Task: estimate the r²SCAN result for Sr2Cu3Co2N3 (Amm2) (remark: the magnetic order is undecided).
Answer: largest atomic magnetic moment 2.00 μ_B, magnetization 0.17 T and absolute DOS spin polarization at EF 24 %

Task: estimate the r²SCAN result for Co12Fe5Y2 (R-3m, rhombohedral).
Answer: largest atomic magnetic moment 2.89 μ_B, magnetization 1.57 T, absolute DOS spin polarization at EF 62 % and energy by which FM order is favored over the best competing order 122 meV per magnetic atom

Task: estimate the r²SCAN+U result for O4TcTi (C2/m, monoclinic).
Answer: largest atomic magnetic moment 1.32 μ_B, magnetization 0.00 T and energy by which FM order is favored over the best competing order -90 meV per magnetic atom

Task: estimate the r²SCAN result for FeMn3Te6 (P-31c, trigonal).
Answer: largest atomic magnetic moment 4.07 μ_B, magnetization 0.32 T, absolute DOS spin polarization at EF 76 % and energy by which FM order is favored over the best competing order -42 meV per magnetic atom